First-principles data

formula & case & functional & remark & result \\
\hline
TS for inward diffusion of O at Si-terminated NbSi2(10-12) & 1.0 O atoms/nm², between its most stable site up to 2.15 Å deep and that 2.15 to 4.3 Å deep & rev-vdW-DF2 & - & smaller of the two oxygen normal-mode frequencies transverse to the reaction path with the host immobilized 457 1/cm; frequency ν of the stiffer of the two O vibrations perpendicular to the diffusion path, host held fixed 658 1/cm \\
an extra O atom in amorphous Ru46W28N26 & in one cell, at the most stable site, with nearby atoms W 2.00, Ru 2.07, W 2.07, W 2.21 Å away & r2SCAN & a most stable site has a host atom moved to another place, and a lower one may have been missed; a learned potential made the glass & vibrational frequency ν_min of O (lowest of 3 modes, fixed host) 463 1/cm; frozen-host O vibrational frequency ν_2 (second of three in ascending order) 511 1/cm; wavenumber of the highest of three localised oxygen modes in a rigid host 550 1/cm \\